First-principles data

LAK on r2SCAN geometries gives a Zn atom (bonded to 4 O; 2.56 Å from the defect) at interstitial H (charge -1; as H on metal; nearest metals Zn at 1.7 Å, In at 1.9 Å, Zn at 2.6 Å, Zn at 3.4 Å and Ga at 3.4 Å) in amorphous InGaZnO4 (remark: such values missed their lab check; a learned potential made the glass; usually not the lowest form at this charge) a quadrupole coupling C_Q of ⁶⁷Zn of -19.8 MHz.
LAK on r2SCAN geometries gives a Zn atom (bonded to 4 O; 3.88 Å from the defect) (the higher in coupling of 2 such) at an O vacancy (charge 0; the missing O was bonded to 1 In and 3 Zn; nearest metals Zn at 1.4 Å, Zn at 1.8 Å, In at 2.0 Å, Zn at 2.5 Å and Zn at 3.1 Å) in amorphous ternary oxide containing indium and zinc in a mole ratio of 1 to 3 (remark: such values missed their lab check; a learned potential made the glass; the structure isn't a minimum in HSE06) a quadrupole coupling C_Q of ⁶⁷Zn of 13.0 MHz.
HSE06 on r2SCAN geometries predicts that a Zn atom (bonded to 5 O; to 4 O without the defect; 2.55 Å from the defect) at interstitial H (charge -1; as a hydroxyl; nearest metals Zn at 2.5 Å, Zn at 2.6 Å, Ga at 2.9 Å, In at 3.4 Å and Ga at 3.5 Å) in a-In–Ga–Zn–O with cation ratio In:Ga:Zn = 1:1:2 (remark: such values missed their lab check; a learned potential made the glass; metals trap two of the electrons, and in HSE06 such forms are almost never as stable as charge +1) has a quadrupole coupling C_Q of ⁶⁷Zn of -8.7 MHz.
LAK on r2SCAN geometries gives a Zn atom (bonded to 5 O; 3.66 Å from the defect) at an O vacancy holding one H (charge -1; as H on metal; the missing O was bonded to 2 In and 2 Zn; nearest metals Zn at 1.9 Å, In at 1.9 Å, Zn at 2.3 Å, In at 2.6 Å and Zn at 3.7 Å) in amorphous In-Ga-Zn oxide (In:Ga:Zn = 2:1:3) (remark: such values missed their lab check; a learned potential made the glass; it may ionize in a larger cell; metals trap two of the electrons, and in HSE06 such forms are almost never as stable as charge +1) a quadrupole coupling C_Q of ⁶⁷Zn of 15.1 MHz.